Computed values

At the PBE level, ScFeGe (space group P-62m) (biaxial ε_∥ = -0.5%, (10-10) plane) (remark: doubtful) shows a net spin moment of 0.60 Bohr magnetons per atom.